Simulation summary

[HSE06 + spin-orbit coupling] In2SnO5 in Cmcm, electrons: thermoelectric power at 900 K and a carrier density of 1e+18 cm⁻³ = -457 uV/K, thermoelectric power at 900 K and a carrier density of 1e+19 cm⁻³ = -263 uV/K, thermoelectric power at 900 K and a carrier density of 1e+20 cm⁻³ = -101 uV/K